TASK on r2SCAN geometries gives wurtzite CdS (P63mc) with I on 6.25% of the S sites (1.2×10²¹ cm⁻³) (periodic array of neutral dopants, at the undoped r2SCAN+rVV10 lattice, no spin-orbit coupling) (remark: not checked against measurements) an E_F − E_C (undoped host with the same number of electrons in jellium) of 1.227 eV.

r2SCAN+rVV10 gives the reaction N2H4(g) → N2H3* + H* (dissociative adsorption; N2H3 goes to the In atom and H to the N atom) at two top atoms that face each other across a trough (bare In and bare N) on clean InN(10-10) (1.61 nm² cell) (remark: this method missed its lab check on barriers) an activation barrier from the adsorbed state of 0.13 eV, a transition-state energy relative to the separated reactants of -1.79 eV and a ΔE‡_rev of 0.66 eV.

rev-vdW-DF2 gives an ordered monolayer of the carboxylic acid C5H10O2 (R-COOH → RCOO* + H*, R = butyl, H* on a surface anion) on pristine GaN(10-10) (coverage 3.04 molecules nm⁻², 1 per surface cell) (remark: not checked against measurements) a per-molecule reaction energy ΔE_r (from the uncoated surface and gaseous reactant, ΔE_r < 0 favorable) of -3.69 eV and an energy change per unit area on reaction of the gas with the uncoated surface (negative if energy is released) of -11.2 eV/nm².

r2SCAN molecular dynamics predicts that the recoil ejection of Ge from the surface of Si0.5Ge0.5(100)-(2×1), with one H on each dimer atom (kick along the outward normal to the Ge atom, which has 3 Ge-Ge and 1 Ge-Si bonds to the surface and lies 2.66 Å below the highest atom, 1.22 nm² cell at 0 K, one trajectory after a recoil of 11.21 eV) has a force on Ge at 9.7 fs (positive back toward the surface) of 4.16 eV/Å, a force on Ge at 20.75 fs (positive back toward the surface) of 3.42 eV/Å, a force on Ge at 32.67 fs (positive back toward the surface) of 1.72 eV/Å, a force on Ge at 43.49 fs (positive back toward the surface) of 1.27 eV/Å, a force on Ge at 56.69 fs (positive back toward the surface) of 1.33 eV/Å and a force on Ge at 72.09 fs (positive back toward the surface) of 1.65 eV/Å.